First-principles data

We ran DFT-PBEsol on monoclinic NbTaO₅ in P2/m, no. 10 (ε_biax = +1.5% in the (001) plane, all other strains zero) (remark: doubtful) and found that its electron effective mass m* is 0.42 m0.
When Li2Ga2SiGe3O12 in P1 is calculated with DFT-PBE, the electron effective mass m* is 0.37 m0.
When monoclinic silver chromite in P2/m, no. 10 is calculated with rSCAN, the electron effective mass m* is 0.89 m0.
We ran r2SCAN+D3(BJ) on monoclinic PtHfS₄ in P2/m, no. 10 ((100)-plane biaxial strain: -1.5%) and found that its electron effective mass m* is 0.43 m0.
When tetragonal NbTaCs₂O₆ in P4/mmm, no. 123 is calculated with WC, the electron effective mass m* is 0.40 m0.
We ran DFT-PBE on orthorhombic zirconium silicate in Ima2, no. 46 (pressure: 3 GPa) and found that its electron effective mass m* is 0.75 m0.
We ran DFT-PBEsol on orthorhombic Sn₂LaKO₆ in Amm2, no. 38 ((010)-plane biaxial strain: +2%) and found that its electron effective mass m* is 0.15 m0.
When trigonal HfSSe in P3m1, no. 156 is calculated with PBE+D3(BJ), the electron effective mass m* is 0.50 m0.